Computed values

DFT-HSE06 predicts that the S vacancy (V_S) in Zn4Se3S (#160) has a transition level ε(2+/0) measured from the VBM of 1.37 eV, a transition level ε(2+/0) measured down from the CBM of 1.11 eV, a transition level ε(0/2-) measured from the VBM of 2.41 eV and a transition level ε(0/2-) measured down from the CBM of 0.06 eV. r²SCAN+U on a learned potential's paths gives F vacancy hopping in Fe(SO4)F (#15) (ion charge: -1, path: the easiest) a diffusion energy barrier of 2.70 eV. DFT-r2SCAN gives the (010) face of SnO(SO4) (#15) (terminated by 2 O over S, 2 O, O and 2 Sn) a computed Eg,surf of 1.76 eV. DFT-HSE06 predicts that the Cd–F complex (Cd_Ga–F_N) in alpha-GaN (remark: shallow levels aren't counted) has a maximum stable charge of 1 e and a lowest stable net charge of -1 e. DFT-HSE06 gives Al on Hf's site next to interstitial F in monoclinic HfO2 (P21/c) (remark: Al_Hf–F_i(0) can rearrange into a lower defect; Al_Hf–F_i can rearrange into a lower defect) a transition level ε(0/2-) measured from the VBM of 2.09 eV and a transition level ε(0/2-) measured down from the CBM of 3.60 eV. r²SCAN+rVV10 gives HgInSBr (#156) an exfoliation energy of 14.9 meV/Å^2, an E_exfoliation of 49 meV atom⁻¹, an exfoliation energy from a more stable stacking of 15.2 meV/Å^2 and a vacuum level difference between the two sides of the monolayer of 0.53 eV. DFT-r2SCAN gives F on O's site next to a vacancy of La in hexagonal La2O3 (P-3m1) (remark: the host may rearrange around F_O–v_La(0); F_O–v_La can rearrange into a lower defect) a transition level ε(0/2-) measured from the VBM of 0.60 eV. r²SCAN+rVV10 predicts that the (10-14) surface of CaIn2As2 (R-3m) (ending in In over As) has a surface energy σ of 0.6 J/m². DFT-r2SCAN gives migration of the Ag interstitial in BeO (#186) (wurtzite, q = 0, unpaired electrons: 1) a migration barrier in the (0 0 1) plane of 1.55 eV and a 3D migration energy Em (upper bound) of 1.71 eV. DFT-r2SCAN predicts that migration of the Sb interstitial in ZnTe (zinc-blende, q = -1) (remark: The final single points moved r2SCAN's barrier by +0.14 eV, so it depends on the k-points, or on which electronic state a run finds; this method missed its lab check) has an E_mig for diffusion in three dimensions of 0.55 eV. DFT-r2SCAN predicts that the (001) surface of Cu4TiTe4 (I-42m) (ending in Cu over 2 Te, from the bulk band edges) has a conduction band minimum below the vacuum level of 3.2 eV. r²SCAN with HSE06 band edges predicts that a Eu-for-Sr substitution (Eu_Sr) in SrAl2S4 (#70) (site 8a: 0.12 0.12 0.12) has a ZPL position for electron capture by a center of charge +1 of 3.66 eV, a Franck–Condon relaxation energy on electron trapping by the +1 charge state of 0.28 eV, a mean energy of the phonons coupled to electron capture by a center of charge +1 of 36 meV, a lower limit of the Huang-Rhys parameter for electron capture at q = +1 of 7.8, a classical CC-diagram barrier to nonradiative electron trapping by a defect of charge +1 of 10.02 eV and an emission peak energy for radiative electron capture in charge state +1 of 3.38 eV.